Simulation summary

formula, space group, system, functional, remark, result
Ca2TaN3, C2/c, -, DFT-PBEsol, -, harmonic average of the effective mass of holes over crystal directions 0.523 m_e; G_H 54.17 GPa; VRH Young's modulus 142.4 GPa; Poisson's ratio from the Hill-averaged bulk and shear moduli 0.314; longitudinal sound speed in the polycrystalline material 5.988 km s⁻¹
HfRuBr6, P-31m, -, rVV10, doubtful, harmonic average of the effective mass of holes over crystal directions 6.277 m_e
MgIn2Se2Te2, P1, -, DFT-PBEsol, -, harmonic average of the effective mass of holes over crystal directions 0.252 m_e; G_H 13.64 GPa; VRH Young's modulus 34.84 GPa; Poisson's ratio from the Hill-averaged bulk and shear moduli 0.277; longitudinal sound speed in the polycrystalline material 2.953 km s⁻¹
Sr2Pb, Fm-3m, -, TASK, -, harmonic average of the effective mass of holes over crystal directions 0.724 m_e
SnCd4SeTe4, R3m, -, DFT (r2SCAN), doubtful, harmonic average of the effective mass of holes over crystal directions 0.374 m_e
YScAg2S4, Cmm2, -, DFT (LDA), -, harmonic average of the effective mass of holes over crystal directions 0.554 m_e; highest phonon frequency at q = 0 for the cell used in the calculation 330.2 cm-1
Rb2AsI5, I4mm, -, DFT (r2SCAN), -, harmonic average of the effective mass of holes over crystal directions 1.397 m_e
Al8P7As, F-43m, -, DFT-PBEsol, -, harmonic average of the effective mass of holes over crystal directions 0.324 m_e; G_H 44.91 GPa; VRH Young's modulus 114.5 GPa; C11 125.4 GPa; C12 64.75 GPa
CsBe4P3, P4/mmm, -, DFT (r2SCAN), -, harmonic average of the effective mass of holes over crystal directions 0.330 m_e
Sr2SCl2, R-3m, -, rVV10, -, harmonic average of the effective mass of holes over crystal directions 1.153 m_e; G_H 12.72 GPa; VRH Young's modulus 32.53 GPa; C11 60.41 GPa; C12 18.13 GPa
PbGe2Br6, C2/m, -, DFT (r2SCAN), doubtful, harmonic average of the effective mass of holes over crystal directions 4.705 m_e
Sr2Sc2O5, P4/mmm, -, SCAN+rVV10, -, harmonic average of the effective mass of holes over crystal directions 1.162 m_e
MgSc2GeO6, R-3, -, HLE16, -, harmonic average of the effective mass of holes over crystal directions 4.417 m_e
K2Mg2AsP, P4mm, 1 + 1 superlattice, DFT (r2SCAN), doubtful, harmonic average of the effective mass of holes over crystal directions 0.727 m_e
SrCa2Te3, P-3m1, -, DFT-PBEsol, -, harmonic average of the effective mass of holes over crystal directions 0.309 m_e; G_H 24.15 GPa; VRH Young's modulus 60.04 GPa; C11 69.04 GPa; C12 20.21 GPa
ordered Hg0.5Zn0.5S, P3m1, -, MS2, -, harmonic average of the effective mass of holes over crystal directions 0.262 m_e
La2TaNbS8, C2, -, MS1, -, harmonic average of the effective mass of holes over crystal directions 0.495 m_e
Tl2SCl6, Immm, -, HISS, doubtful, harmonic average of the effective mass of holes over crystal directions 2.589 m_e
BeCdZn2Te4, P-4m2, -, DFT (r2SCAN), -, harmonic average of the effective mass of holes over crystal directions 0.265 m_e
K6O2Te, P-31m, -, DFT (LDA), doubtful, harmonic average of the effective mass of holes over crystal directions 8.843 m_e
Sc3InAlN5, R3m, -, DFT (r2SCAN), -, harmonic average of the effective mass of holes over crystal directions 0.661 m_e
LiTaOsPb, F-43m, -, MS0, -, harmonic average of the effective mass of holes over crystal directions 0.466 m_e
Cd4SnTe5, R3m, -, AM05, doubtful, harmonic average of the effective mass of holes over crystal directions 0.746 m_e
YIn2AlN4, Pm, -, rMS-RPBEl, -, harmonic average of the effective mass of holes over crystal directions 1.547 m_e
InGaAs2O8, Immm, -, TASK, -, harmonic average of the effective mass of holes over crystal directions 1.481 m_e
Li3H2F, P-3m1, -, PBEsol+D3(BJ), -, harmonic average of the effective mass of holes over crystal directions 1.027 m_e
Mg2PbSiPAs3, P1, -, WC, -, harmonic average of the effective mass of holes over crystal directions 0.185 m_e
NaLiMgCl4, P2/m, -, PBEsol+D3(BJ), doubtful, harmonic average of the effective mass of holes over crystal directions 1.574 m_e
ScNbO4, I41/a, -, mBEEF, doubtful, harmonic average of the effective mass of holes over crystal directions 1.978 m_e
CsAg3Se2, P-3m1, -, DFT-PBEsol, -, harmonic average of the effective mass of holes over crystal directions 0.514 m_e; G_H 7.57 GPa; VRH Young's modulus 18.88 GPa; C11 34.04 GPa; C12 11.34 GPa
AgGaGeSe4, I-4, -, DFT-PBEsol, -, harmonic average of the effective mass of holes over crystal directions 0.247 m_e; G_H 19.85 GPa; VRH Young's modulus 50.33 GPa; C11 51.17 GPa; C12 22.93 GPa
In4AlSbP4, Imm2, -, DFT (LDA), -, harmonic average of the effective mass of holes over crystal directions 0.144 m_e; ΔE_mix vs. Imm2 In4AlSb5 and Imm2 In4AlP5 25.30 meV atom⁻¹